Simulation summary

Crystal	Case	Theory	Remark	E_peak (O K-edge XAS, peak 5 of 5) [eV]
InGaZnO₄ in the amorphous state	O atom (neighbours Zn at 1.98 Å (which has 4 O), In at 2.09 Å (5 O), In at 2.16 Å (5 O), In at 2.16 Å (5 O)), defect-free, quenched sample 1, 1 eV broadening, energy scale calibrated to ZnO's measured peak	r2SCAN with half a core hole	such values missed their lab check; a learned potential made the glass	547.1